DFT results

Ca2OsBiO6 (R-3), (0001) biaxial strain, ε = -3% by PBEsol+SOC -> calculated electronic band gap 0.00 eV
C6H12N4O8Ge (P-1) by HSE06+D3(BJ) (remark: doubtful: the cell isn't fully relaxed) -> calculated electronic band gap 4.93 eV
LiIBr2 (P6_3/mmc) by DFT-PBEsol -> electron effective mass m* 0.33 m₀
N (nitrogen) (C2/c), 6 GPa by HSE06+D3 -> mean atomic volume 13.8 Å^3/atom
LaAu4Sn3 (P4/mmm) by DFT-PBEsol (remark: without LO-TO splitting) -> top zone-centre optical mode 200 1/cm
CaMn2NbO6 (P1) by DFT-HSE06 -> mean atomic volume 11.9 Å^3/atom
AgBSe2 (C2/c) by DFT-HSE06 -> formation enthalpy -0.12 eV atom⁻¹
Li2SnP2 (P-3m1) by PET-MAD-S 1.6 (machine-learned potential) -> mean atomic volume 17.9 Å^3/atom
Kr (P63/mmc), at 8 GPa by r²SCAN+D3(BJ) -> mean atomic volume 28.5 Å^3/atom
ordered Cr4In0.5Ga0.5 (P4/m) by MS-B86bl -> density of states N(E) averaged over approximately EF ± 0.2 eV 0.108 states/eV per atom, maximum local spin moment 1.955 μB
MgFeRh4Al2 (P4/mmm) by DFT-r2SCAN -> net spin moment 0.56 Bohr magnetons per atom
TaTiNb5Pd (Immm), ε_[100] = +1.2%, uniaxial by DFT-PBEsol -> density of states N(E) averaged over approximately EF ± 0.2 eV 1.268 states/eV per atom, strain energy 1.123 meV per atom, uniaxial normal stress (compression negative) 1.694 GPa
Ba2IrCuO6 (I4/m), +1% biaxial strain in the (100) plane by DFT-PBEsol (remark: doubtful) -> density of states N(E) averaged over approximately EF ± 0.2 eV 0.628 states/eV per atom, maximum local spin moment 1.201 μB, strain energy -5.267 meV per atom
Ta2PdS6 (C2/m), (100) biaxial strain, ε = +3% by DFT-r2SCAN -> calculated minimum direct energy gap 0.639 eV
Mg4Bi2O (I4/mmm) by MACE-MPA-0 (machine-learned potential) -> formation enthalpy -0.89 eV atom⁻¹
C5H5ClIN (P2_1/m), ε_[001] = -1.5%, uniaxial by HSE06+D3 -> lattice parameter a 6.959 Å, cell parameter along the b axis 6.592 Å, c-axis length 8.370 Å, ρ_calc 2.141 g/cm3, mean distance to the closest neighbouring atom 1.242 Å, shortest N–neighbor distance in the first coordination shell 1.047 Å